formula; case; theory; remark; adsorption energy before reaction (negative if bound) [eV]
adsorbate-free α-quartz SiO2(0001) slab capped by siloxane linkages; reaction SiH(NMe2)3 → SiH(NMe2)2* + NMe2* (dissociative adsorption), simulation cell of area 1.44 nm²; HSE06-D3(BJ)//r2SCAN+rVV10; not checked against measurements; -0.63